First-principles data

Task: estimate the PBEsol result for ordered Hf0.75Ti0.25C [P4/mmm, no. 123].
Answer: a-axis lattice constant 3.215 Å, unit-cell parameter c 9.060 Å, density 11.20 g/cc and nearest-neighbor distance averaged over all atoms 2.222 Å